Computed values

transition-state theory on RPBE//r²SCAN+rVV10 predicts that the ligand transfer F* + ZrCl4 → Cl* + ZrFCl3, which hands Cl to a top Si atom (originally bonded to 3 O and 1 F) on α-cristobalite SiO2(101) with 4.9 F per nm² (1.63 nm² cell) (remark: r2SCAN+rVV10 missed its lab check on barriers; a higher saddle may lie on the way) has a log10 of the rate per vacant site in s⁻¹ for barrier crossing from the gas phase, 1 Torr and 150 °C of -21.0, a log10 of the rate per vacant site in s⁻¹ for barrier crossing from the gas phase, 1 Torr and 250 °C of -16.9 and a log10 of the rate per vacant site in s⁻¹ for barrier crossing from the gas phase, 1 Torr and 350 °C of -14.2. transition-state theory on HSE06-D3(BJ)//r²SCAN+rVV10 predicts that the etch step (*Ge)GeBr3 + H2O(g) → *GeH + GeBr3(OH)(g) (H2O breaking the last Ge-Ge back bond) on hydrogen-terminated germanium (111) with one Ge-H bond per top-layer atom (1.25 nm² surface cell) (remark: r2SCAN+rVV10 missed its lab check on barriers; a barrierless path may exist; a lower path may exist; its electronic state is in doubt) has a base-10 logarithm of the reaction rate in s⁻¹ per unoccupied site, starting from the gaseous reactant at 1 Torr and 25 °C of -35.0, a base-10 logarithm of the reaction rate in s⁻¹ per unoccupied site, starting from the gaseous reactant at 1 Torr and 250 °C of -19.0, a base-10 logarithm of the reaction rate in s⁻¹ per unoccupied site, starting from the gaseous reactant at 1 Torr and 600 °C of -10.3, a log10 of the forward rate constant (s⁻¹) at 25 °C, starting from the adsorbed reactant of -29.8 and a log10 of the forward rate constant (s⁻¹) at 250 °C, starting from the adsorbed reactant of -12.4.